Simulation summary

| crystal | case | theory | remark | ionisation energy [eV] |
|---|---|---|---|---|
| Ga6Te3Se2S | two-dimensional (2D) nanosheet | r2SCAN+D3(BJ) | doubtful | 5.84 |